First-principles data

ordered GeS$_{0.5}$Te$_{0.5}$ (Pm, #6) (+0.8% equibiaxial strain in (001)) was studied in PET-OMat-S (machine-learned potential), where its strain-induced change in total energy equals 0.780 meV/atom and its ⟨σ$_∥$⟩ (tension positive) equals 0.562 GPa.

Within PET-OMAD-S (machine-learned potential), ordered Ta$_{0.5}$Nb$_{2.5}$CN$_2$ (C2/m, #12) (+0.8% equibiaxial strain in (010)) is found to have a strain-induced change in total energy of 2.212 meV/atom and a ⟨σ$_∥$⟩ (tension positive) of 3.984 GPa.

Within PET-MAD-S 1.6+D3(BJ) (machine-learned potential), ordered Ba$_{0.5}$Ca$_{0.5}$TiO$_3$ (P4/mmm, #123) (+1% equibiaxial strain in (001)) is found to have a strain-induced change in total energy of 2.753 meV/atom and a ⟨σ$_∥$⟩ (tension positive) of 3.632 GPa.

ScGa2AlO6 (R3) (-1.2% uniaxial strain along [0001]) was studied in DFT (PBEsol), where its strain-induced change in total energy equals 1.242 meV/atom and its longitudinal stress in uniaxial tension (+) or compression (−) equals -3.079 GPa.

Within SevenNet-0 (machine-learned potential), ilmenite-type magnesium metastannate (+1.5% strain applied along the [0001] axis) is found to have a strain-induced change in total energy of 1.310 meV/atom and a longitudinal stress in uniaxial tension (+) or compression (−) of 2.407 GPa.

low quartz (silica) (+2% equibiaxial strain in (0001)) was studied in PET-OMat-S+D3(BJ) (machine-learned potential), where its strain-induced change in total energy equals 2.916 meV/atom and its ⟨σ$_∥$⟩ (tension positive) equals 1.810 GPa.

Within DFT (PBEsol), AlAs$_3$Ga$_2$ (P3m1, #156) (+0.8% equibiaxial strain in (0001)) is found to have a strain-induced change in total energy of 1.376 meV/atom and a ⟨σ$_∥$⟩ (tension positive) of 1.233 GPa.

AlGa$_2$P$_3$ (P3m1, #156) (-2% strain applied along the [0001] axis) was studied in DFT (LDA), where its strain-induced change in total energy equals 4.076 meV/atom and its longitudinal stress in uniaxial tension (+) or compression (−) equals -3.189 GPa.

In2AlP2As (Cm) (+2% uniaxial strain along [010]) was studied in DFT (LDA), where its strain-induced change in total energy equals 2.831 meV/atom and its longitudinal stress in uniaxial tension (+) or compression (−) equals 1.862 GPa.

rutile NiF2 (P42/mnm) (+3% biaxial strain in the (001) plane) was studied in CHGNet 0.3.0 (machine-learned potential), where its strain-induced change in total energy equals 5.988 meV/atom and its ⟨σ$_∥$⟩ (tension positive) equals 2.822 GPa.

Pb5Sn5S6Te4 (Cm) (+2.4% biaxial strain in the (100) plane) was studied in DFT (PBEsol), where its strain-induced change in total energy equals 9.795 meV/atom and its ⟨σ$_∥$⟩ (tension positive) equals 2.200 GPa.

Within DFT (PBE), Ba$_2$ClP (R-3m, #166) (+4.5% strain applied along the [1-100] axis) is found to have a strain-induced change in total energy of 10.32 meV/atom and a longitudinal stress in uniaxial tension (+) or compression (−) of 2.000 GPa.

ZrGa2-type Al$_2$Ti (+1.2% strain applied along the [100] axis) was studied in PET-OMat-S (machine-learned potential), where its strain-induced change in total energy equals 1.053 meV/atom and its longitudinal stress in uniaxial tension (+) or compression (−) equals 1.732 GPa.

Within MACE-MPA-0 (machine-learned potential), B$_7$CCrV (Pm, #6) (+1.5% equibiaxial strain in (001)) is found to have a strain-induced change in total energy of 5.781 meV/atom and a ⟨σ$_∥$⟩ (tension positive) of 7.957 GPa.

Within DFT (r2SCAN), a sheet of GaTe (+2.4% biaxial strain in its plane) is found to have a strain-induced change in total energy of 9.819 meV/atom and a mean in-plane stress (σ$_{xx}$ + σ$_{yy}$)/2 (negative in compression) of 1.764 N/m.

Within PET-OMat-S (machine-learned potential), AgAl$_5$Cu$_4$ (C2/m, #12) (+2.4% strain applied along the [010] axis) is found to have a strain-induced change in total energy of 3.403 meV/atom and a longitudinal stress in uniaxial tension (+) or compression (−) of 3.097 GPa.

Within PET-OMat-S (machine-learned potential), ordered Sc$_{0.75}$In$_{0.25}$N (R-3m, #166) (+1.2% strain applied along the [1-100] axis) is found to have a strain-induced change in total energy of 1.624 meV/atom and a longitudinal stress in uniaxial tension (+) or compression (−) of 3.678 GPa.

ordered Si$_{0.5}$Ge$_{0.125}$Sn$_{0.375}$ (R3m, #160) (+1.6% equibiaxial strain in (0001)) was studied in PET-MAD-S 1.6 (machine-learned potential), where its strain-induced change in total energy equals 4.694 meV/atom and its ⟨σ$_∥$⟩ (tension positive) equals 1.813 GPa.

Within PET-MAD-S 1.6 (machine-learned potential), ordered Ba$_{0.5}$Sr$_{0.5}$HfO$_3$ (Fm-3m, #225) (-0.5% equibiaxial strain in (111)) is found to have a strain-induced change in total energy of 0.693 meV/atom and a ⟨σ$_∥$⟩ (tension positive) of -1.575 GPa.

carbon (C) (Fd-3m, #227) (+1.2% equibiaxial strain in (001)) was studied in SCC-DFTB (tight binding), where its strain-induced change in total energy equals 6.370 meV/atom and its ⟨σ$_∥$⟩ (tension positive) equals 14.78 GPa.

Within DFT (PBEsol), ordered YSc$_{0.5}$In$_{0.5}$N$_2$ (P2/m, #10) (-0.5% equibiaxial strain in (010)) is found to have a strain-induced change in total energy of 0.834 meV/atom and a ⟨σ$_∥$⟩ (tension positive) of -1.899 GPa.

Al3PAsSb (P3m1) (+2% uniaxial strain along [11-20], other dimensions held) was studied in DFT (PBE), where its strain-induced change in total energy equals 3.445 meV/atom and its longitudinal stress in uniaxial tension (+) or compression (−) equals 2.239 GPa.

Within DFT (PBEsol), zirconia (ZrO$_2$) (P4$_2$/nmc, #137) (+1% strain applied along the [110] axis) is found to have a strain-induced change in total energy of 1.363 meV/atom and a longitudinal stress in uniaxial tension (+) or compression (−) of 4.205 GPa.

Co$_3$FeMnNi$_3$ (R-3m, #166) (+1.5% (0001) biaxial strain, out-of-plane dimension fixed) was studied in MACE-MPA-0 (machine-learned potential), where its strain-induced change in total energy equals 6.732 meV/atom and its ⟨σ$_∥$⟩ (tension positive) equals 6.123 GPa.

Within Stillinger-Weber (force field), hexagonal cadmium sulfide (-2.4% strain applied along the [11-20] axis) is found to have a strain-induced change in total energy of 4.852 meV/atom and a longitudinal stress in uniaxial tension (+) or compression (−) of -2.629 GPa.

Within GFN1-xTB (tight binding), tungsten disulfide (WS$_2$) (P6$_3$/mmc, #194) (-3% equibiaxial strain in (0001)) is found to have a strain-induced change in total energy of 24.47 meV/atom and a ⟨σ$_∥$⟩ (tension positive) of -8.031 GPa.

Al$_3$NiRu$_2$ (Pmmm, #47) (+1.5% strain applied along the [100] axis) was studied in PET-MAD-S 1.6 (machine-learned potential), where its strain-induced change in total energy equals 2.012 meV/atom and its longitudinal stress in uniaxial tension (+) or compression (−) equals 3.340 GPa.

Within DFT (LDA), mercuric bromide (HgBr$_2$) (P4$_2$/nmc, #137) (-3% (001) biaxial strain, out-of-plane dimension fixed) is found to have a strain-induced change in total energy of 9.185 meV/atom and a ⟨σ$_∥$⟩ (tension positive) of -1.714 GPa.

Co2AgCu (P2/m) (+2.25% biaxial strain in the (001) plane) was studied in DFT (PBEsol) (remark: doubtful), where its strain-induced change in total energy equals 13.51 meV/atom.

A sheet of ordered W$_{0.5}$Mo$_{0.5}$S$_2$ (+1.5% uniaxial strain along the shortest lattice vector) was studied in Stillinger-Weber (force field), where its strain-induced change in total energy equals 2.141 meV/atom and its 2D uniaxial stress σ (positive in tension) equals 1.605 N/m.

Within DFT (PBEsol), CoCuSi$_2$ (Pmc2$_1$, #26) (+2.25% (001) biaxial strain, out-of-plane dimension fixed) (remark: doubtful) is found to have a strain-induced change in total energy of 12.86 meV/atom.

Al$_3$Co (Pm-3m, #221) (+1.2% strain applied along the [111] axis) was studied in EAM (force field), where its strain-induced change in total energy equals 0.795 meV/atom and its longitudinal stress in uniaxial tension (+) or compression (−) equals 1.460 GPa.